Simulation summary

Within Meep, on r²SCAN, TaWSi4 in #129 is found to have a wire-grid polarisation extinction ratio for 365 nm light of 55.3 dB and a WGP transmission T (λ = 365 nm) of 58 %.